First-principles data

| Formula | Symmetry | Theory | Remark | Formation enthalpy [eV atom⁻¹] |
|---|---|---|---|---|
| TiHfCN | Pmn2_1 | HSE06 | doubtful: it includes the strain energy of another functional's geometry | -1.04 |